Calculated properties

WNi2 in P6/mmm | r2SCAN meta-GGA | average DOS within approximately ±0.2 eV of the Fermi level 0.717 states/eV per atom | mean Fermi speed 4.601 10⁵ m/s | Hill-averaged shear modulus G_H 106.7 GPa | Hill-averaged Young's modulus 283.7 GPa | elastic modulus C11 457.4 GPa | elastic modulus C12 223.6 GPa
NiSn3(0001) surface in P63/m, d_slab = 4.0 Å | HSE06 hybrid DFT | average DOS within approximately ±0.2 eV of the Fermi level 0.734 states/eV per atom
InAu2Sb in R-3m | r2SCAN meta-GGA | average DOS within approximately ±0.2 eV of the Fermi level 0.433 states/eV per atom | mean Fermi speed 11.14 10⁵ m/s
CaAuAl2 in Cmcm, (001) surface, 14.0 Å film | HSEsol | average DOS within approximately ±0.2 eV of the Fermi level 0.470 states/eV per atom
Y3Pd2(100) surface in P4/mbm, d_slab = 7.7 Å | MS-PBEl | average DOS within approximately ±0.2 eV of the Fermi level 1.092 states/eV per atom
ZnInGa, (001)-oriented slab, ≈12-Å-thick layer with the outermost Ga substituted by Pb, indices in the ordered crystal's lattice basis | DFT (PBEsol) | average DOS within approximately ±0.2 eV of the Fermi level 0.392 states/eV per atom
BaCa6(10-10) surface in R-3, d_slab = 14.2 Å | DFT (PBEsol) | average DOS within approximately ±0.2 eV of the Fermi level 1.437 states/eV per atom
Pd8AuZn2(001) surface in C2/m, d_slab = 17.8 Å | HSE12 | average DOS within approximately ±0.2 eV of the Fermi level 0.331 states/eV per atom